Simulation summary

With PET-OMat-S (machine-learned potential), we obtain for the (11-20) surface plane of ordered PbS0.2Te0.8 (R-3m) (d_slab = 9.0 Å) a surface energy of 0.19 J m-2.

In the lab, undoped BN (cubic, F-43m) shows a band gap of 6.4 eV. With DFT (PBEsol), we obtain for Co at the B position in BN (boron nitride) (F-43m) (6.25% Co doping) a theoretical largest energy gap near the Fermi level of 2.159 eV and a theoretical HOMO-LUMO gap of 0.000 eV.

Calculations on CoCu3 (P-6m2) with EAM (force field) yield a bulk modulus B_0 of 139 GPa.

Calculations on a (001) surface slab of BiF2Cl (thickness t ≈ 14 Å (ordered-cell indices), Br substitution at the outermost F sites) with hybrid DFT (HSE06) yield an E_vac − E_VBM of 8.32 eV.

Calculations on a (101) film of RhAuIn4 (about 7 Å thick ({111} on the underlying cubic axes), with Tl for the outermost In) with hybrid DFT (HSE06) yield a theoretical energy band gap of 0.00 eV.

With DFT-LDA, we obtain for YRh2Zn4 (P42/mnm) a theoretical energy band gap of 0.00 eV.

With DFT (PBEsol), we obtain for the (101) surface plane of Y5PtAu4 (P4/mmm) (d_slab = 10.4 Å) a surface energy of 1.39 J m-2.

Calculations on La2Ir3AgSb4 (C222) with DFT (r2SCAN) yield a lattice parameter a of 6.561 Å, a b lattice parameter of 6.574 Å and a cell length c of 10.46 Å.